According to DFT (r2SCAN), Cu at the coincidence interface of Al(111) with Al2-terminated α-Al2O3(0001) (substitutional at the Al site under greatest compression, 0.83 nm² per solute, 3:1 supercell matching, rotation 30°, in-plane strain in Al₂O₃ of 2.8% and 2.8%) (remark: not checked against measurements; an idealized interface, with no sites tried inside the Al2O3; the interface's composition is only metastable) has a segregation energy from a substitutional site in bulk Al (negative if bound) of 0.08 eV.

According to DFT (r2SCAN), Ga at the Σ7 (321)[-111] symmetric tilt grain boundary in fcc Al (substituting for Al 0.5 Å from the boundary plane, one solute atom per 1.19 nm²) (remark: this method missed its lab check) has a segregation energy from a substitutional site in bulk Al (negative if bound) of -0.29 eV.

At the RPBE level, Sc at the coincidence interface of Al(111) with Ti-terminated TiN(111) (one solute atom per 0.90 nm², matched at 13:12 surface cells, rotated by 16.1°, TiN strained by -1.7% and -1.7%) (remark: not checked against measurements; an idealized interface, with no sites tried inside the TiN) shows a segregation energy from a substitutional site in bulk Al (negative if bound) (most stable site) of -0.27 eV.